Computed values

Q: What does r2SCAN meta-GGA give for Cs2LiSbI6 (Fm-3m) (remark: without LO-TO splitting)?
A: The highest optical phonon frequency at Γ is 178 cm^-1.

Task: estimate the Stillinger-Weber (force field) result for a sheet of WMoSe4 (-2% biaxial strain in its plane) (remark: without LO-TO splitting).
Answer: highest optical phonon frequency at Γ 392 cm^-1

Task: estimate the DFT (PBE) result for Bi2O3 (bismuth oxide) (P-3m1) (at a pressure of 1.5 GPa) (remark: without LO-TO splitting).
Answer: highest optical phonon frequency at Γ 410 cm^-1

Task: estimate the SevenNet-l3i5 (machine-learned potential) result for half-Heusler ThPtSn (remark: without LO-TO splitting).
Answer: highest optical phonon frequency at Γ 138 cm^-1